Calculated properties

| crystal | space group | system | method | workfunction [eV] |
|---|---|---|---|---|
| W4Cr5(100) surface | I4/mmm | 8.9 Å thick film | r²SCAN | 4.1 |
| Au3AgZn4(11-20) surface | R-3m | 11.0 Å thick film | WC | 4.7 |
| Sc3PTe(010) surface | P21/m | 5.8 Å thick film | HISS+SOC | 3.2 |
| Pt5Pd4(001) surface | Immm | 17.5 Å thick film | MS-PBEl | 5.4 |